First-principles data

Calculations on the (V_{Ga}–H_{i}) defect complex in monoclinic Ga2O3 (defect charge -1, Ga site with coordination number 4, local symmetry Cs) with HSE06 at r2SCAN's lattice yield a bond length H-O (at the defect) of 0.970 Å and a distance H···O (to the nearest acceptor that the defect's H faces) of 2.171 Å.